Ba-doped polar orthorhombic Hf₀.₅Zr₀.₅O₂ (Pca2₁) with Ba on 6.25% of cation sites and charge-compensating vacancies on 3.12% of O sites, (111) film, 0% biaxial strain, one Hf₁₅Zr₁₅Ba₂O₆₂ SQS
functional: r2SCAN+rVV10
mean qB(Ba): 1.53 e
mean qB(Hf): 2.72 e
mean qB(Zr): 2.67 e
mean qB(O): -1.35 e